Formula & Symmetry & System & Method & Remark & Result \\
\hline
non-crystalline In–Ga–Zn oxide with [In]:[Ga]:[Zn] = 3:2:1 & - & O atom (bonded to 1 In, 1 Ga and 1 Zn; 3.38 Å from the defect) at an O vacancy (charge +2; the missing O was bonded to 1 In, 1 Ga and 1 Zn; nearest metals Ga at 2.1 Å, Zn at 2.1 Å, In at 2.2 Å, Ga at 3.1 Å and Ga at 3.3 Å) & HSE06 on r2SCAN geometries & such values missed their lab check; a learned potential made the glass & ¹⁷O quadrupolar coupling constant C_Q 5.10 MHz \\
beta-Ga2O3 & C2/m & Zr on Ga's site next to a vacancy of O, on the Ga site with 6 O neighbours at a mean 2.00 Å and the O site with 3 Ga neighbours at a mean 1.87 Å, net spin 0 μB at charge +1 and 1 μB at charge 0 & HISS & the pair isn't bound at some charges; from an extrapolated curve; such barriers missed their lab check, and real ones can be far lower & Marcus electron-capture barrier, q = +1 0.12 eV \\
CH$_3$OH* → CH$_2$OH* + H* step on ruthenium(10$\bar{1}$5) carrying 2.4 preadsorbed N,N'-dimethylacetamidinate (Me-amd) ligands per nm² & - & 1.69 nm² cell, Me-amd: N,N'-dimethylacetamidinate & rev-vdW-DF2 & not checked against measurements & reaction energy for separately adsorbed reactants and products -0.21 eV \\
adsorbed Sn monomer at a type-B step (triangular microfacet) on Pd(111) & - & - & RPBE & the same calculation in r2SCAN+rVV10 missed its lab check on barriers; the slab's magnetism may be an artefact & terrace migration energy for hopping, upper terrace 0.123 eV; step-edge diffusion barrier (hopping along the step's foot) 0.384 eV; step-descent barrier by hopping, from the upper step edge 0.599 eV; ESB for a descending hop (descent transition state relative to terrace transition state) 0.534 eV; exchange barrier for interlayer transport down the step, measured from the upper-edge site 0.199 eV; Ehrlich-Schwoebel (ES) barrier, exchange mechanism, as descent saddle minus terrace saddle 0.134 eV \\
α-quartz SiO$_2$ & P3$_2$21 & pair made of Na at an interstitial site and a Ge-for-Si substitution, spin magnetic moments of 0 and 1 μB in charge states +1 and 0, respectively, metastable in charge state +1 & HSE & one charge is never the lowest (negative U); one vibration describes it poorly; such values missed their lab check & electron–phonon coupling strength (Huang–Rhys factor) in charge state +1, from the geometry of charge state 0 120; effective phonon frequency ħΩ for charge state +1 in the +1/0 configuration coordinate diagram 21 meV; effective phonon frequency ħΩ for charge state 0 in the +1/0 configuration coordinate diagram 27 meV; luminescence band width at 0 K for capture of a hole by the defect with charge 0 0.65 eV \\
distorted, bare (100) slab of cubic TaN & - & F atom (bonded to C; F-C 1.42 Å; one of 3 alike) of intact adsorbed hexafluorobutadiene, at a coverage of 0.65/nm² & RPBE ΔSCF on r2SCAN+rVV10 geometries & its lab check passed, but had no case like this; the thin slab distorts; the surface is metastable, as it has a lower form; the slab is probably too thin, so it may be 0.4 eV off; at best metastable, as a reacted form is lower & E$_B$(F 1s) (E$_F$ = 0, calibrated to one experimental line) 686.28 eV \\
initially bare TiN(100), after adding 8.4 O per nm² & - & one impact of a neutral 25 eV Ar atom, incident along the normal, aimed at a point 0.1 Å from the highest Ti atom, on a line that passes 0.10 Å from Ti at the top and 1.90 Å from O 0.2 Å above the top, slab at 0 K & r2SCAN molecular dynamics & one trajectory, not a mean & max. recoil KE of any O slab atom 1.40 eV \\
a-Ga-Zn-O (cation ratio Ga:Zn = 5:1) & - & O atom (neighbours Ga at 1.85 Å (which has 4 O), Ga at 1.86 Å (5 O), Ga at 1.92 Å (5 O)), non-defective cell, melt-quench realization 5 & HSE06 ΔSCF on r2SCAN geometries & not checked against measurements; a learned potential made the glass & O 1s XPS binding energy shift vs. the mean over O atoms in the defect-free film -0.15 eV \\
Ru(cyclo[CCHCHCHCH])* → Ru* + cyclo[CCHCHCHCH]* on Al/Ru-terminated RuAl(110) & - & - & harmonic transition-state theory on optB88-vdW//rev-vdW-DF2 & the same calculation in rev-vdW-DF2 missed its lab check on barriers; no saddle, and the path may rise further & common logarithm of the rate constant of the back reaction in s⁻¹ per site, at 300 °C and unit coverages 7.6 \\
hafnon (HfSiO$_4$) & - & pair made of H at an interstitial site and a P-for-Si substitution, charge -1, spin 1/2, about C1 symmetry, nucleus: O with 1 P at 1.78 Å and 2 Hf at 2.09 to 2.23 Å, 1.78 Å from the atom with the most spin & DD-PBE0 on HSE06 geometries & this charge is never the stable one & isotropic hyperfine parameter a for ¹⁷O -111 MHz; ¹⁷O anisotropic HFCC A$_{aniso}$ (A∥ = A$_{iso}$ + 2A_aniso) -12.6 MHz; ¹⁷O quadrupole coupling constant -5.13 MHz; atomic spin population (Voronoi partitioning) 0.097 electrons \\
GaMe3 adsorbed on bare Ge(111), with adatoms and rest atoms (2×2) & - & molecular adsorption, coverage 0.60 nm⁻² & rev-vdW-DF2//r2SCAN+rVV10 & the same calculation in r2SCAN+rVV10 missed its lab check; at best metastable, as a reacted form is lower in r2SCAN+rVV10 & adsorption energy (negative if bound) -0.68 eV \\
ferroelectric orthorhombic HfO$_2$ & - & La-for-Hf substitution, charge +2, spin 3/2, about C1 symmetry, nucleus: O with 1 O at 2.08 Å and 4 Hf at 2.20 to 2.32 Å, 6.33 Å from the atom with the most spin & DD-PBE0 on HSE06 geometries & a lower, rearranged state exists; the ground state is unsure; the defect's images may have set the spin's place; the electron may be partly the host's own & isotropic hyperfine parameter a for ¹⁷O -22.0 MHz; ¹⁷O anisotropic HFCC A$_{aniso}$ (A∥ = A$_{iso}$ + 2A_aniso) -21.5 MHz; ¹⁷O quadrupole coupling constant -6.31 MHz; atomic spin population (Voronoi partitioning) 0.393 electrons \\
interstitial O near the interface of amorphous HfO2 on monolayer WS2 & - & 0.1 Å into the monolayer WS2 from interface 1, bonded to 1 S at charge 0, bonded to 1 H + 1 Hf at charge -2, Fermi level at the VBM of monolayer WS2, against O2 molecules & r2SCAN+rVV10 & one site in one model; its depth differs with its charge; not checked against measurements & formation energy of the defect with charge q = -1 0.75 eV \\
clean monoclinic ZrO$_2$($\bar{1}$11) slab & - & surface O atom (bonded to 2 Zr, and to Si of the adsorbate; 0.1 Å above the adsorbate-free surface's top heavy atom) beside reacted SiMe3(OMe) (split into C3H9Si (on O) and CH3O (on Zr)), at a coverage of 0.75/nm² & r2SCAN ΔSCF on r2SCAN+rVV10 geometries & its lab check passed, but had no case like this; other products may be lower & O 1s binding energy (referenced to the vacuum level of the adsorbate-free surface, calibrated to one measured line) 535.92 eV; O 1s BE shift from the substrate signal 0.77 eV; initial-state contribution to the substrate-referenced oxygen 1s binding-energy shift 0.04 eV; core-hole screening contribution to the O 1s BE shift relative to the substrate signal 0.73 eV \\
3C-SiC & F-43m & Rh on Si's site, 3C polytype, charge -1, spin 1, about Cs symmetry, nucleus: Si with 4 C at 1.87 to 1.90 Å, 3.08 Å from the atom with the most spin, mean of 2 alike & DD-PBE0 on HSE06 geometries & the ground state is unsure & atomic spin population (Voronoi partitioning) 0.020 electrons \\
Zn$_2$SiO$_4$ with an amorphous structure & - & reaction Si-O + HCl → Si-Cl + H-O of one molecule with one Si-O bond, at a representative 1.65 Å Si–O bond, with the attacked Si coordinated by 4 O, and the leaving O by 1 Si and 2 Zn at 117° and 134° to that bond & r2SCAN on r2SCAN+rVV10 geometries & the same calculation in r2SCAN+rVV10 missed its lab check on reaction energies; a learned potential made the glass; other bonds change too; the search is unsure in glasses with a metal; the molecule splits at another bond first; the attacked bond doesn't fully break & reaction energy relative to the gas-phase molecule and the pristine glass (negative = exothermic) 2.62 eV \\